Computed values

formula  symmetry  method  result
Sc2GaSb  Cmcm  r2SCAN  C11 130 GPa; C12 30.8 GPa; C13 57.6 GPa; C22 151 GPa; C23 27.6 GPa; C33 127 GPa
La2AuTe  Cmcm  r2SCAN+rVV10  C44 21.6 GPa; C55 51.0 GPa; C66 9.3 GPa
Cu2Al2SeS3  C2  r2SCAN  C11 134 GPa; C12 69.4 GPa; C13 51.7 GPa; C22 113 GPa; C23 66.8 GPa; C33 132 GPa
C2H8Co2O8P2  P21/c  r2SCAN+rVV10  C46 -0.7 GPa
ZnAs  Pbca  r2SCAN  C44 31.1 GPa; C55 57.5 GPa; C66 47.6 GPa
La2Ir2In  C2/c  r2SCAN  C11 121 GPa; C12 80.0 GPa; C13 78.0 GPa; C22 125 GPa; C23 73.8 GPa; C33 131 GPa
LaNi3Pt2  Cmmm  r2SCAN  C11 280 GPa; C12 114 GPa; C13 110 GPa; C22 256 GPa; C23 114 GPa; C33 304 GPa
LaIrCu4  Cmmm  r2SCAN  C11 190 GPa; C12 111 GPa; C13 83.6 GPa; C22 209 GPa; C23 100 GPa; C33 250 GPa
CaPd3P  Aea2  r2SCAN  C44 16.4 GPa; C55 21.0 GPa; C66 38.2 GPa
Hf3TaAl2C2  P3m1  r2SCAN  C11 320 GPa; C12 67.3 GPa; C13 94.4 GPa; C33 279 GPa; C44 127 GPa; C14 -0.4 GPa
La6C2O2N  C2/m  r2SCAN  C11 160 GPa; C12 50.6 GPa; C13 56.1 GPa; C22 156 GPa; C23 50.4 GPa; C33 136 GPa
C18H22N2O6  C2  r2SCAN+rVV10  C44 5.1 GPa; C55 5.5 GPa; C66 3.8 GPa; C15 1.0 GPa; C25 -2.0 GPa; C35 -1.7 GPa